Calculated properties

Calculations on a (110) thin film of ordered CoGa0.5Al0.5 (~8 Å thick, outermost Al replaced by In) with DFT-PBEsol yield a work function of 4.67 eV.
Calculations on substitutional Sn on the Al site in tetragonal Cu3Al [P4/mmm] (1 of 8 replaced) with revPBE yield a density of states within about 0.4 eV of the Fermi level of 0.294 states/eV per atom.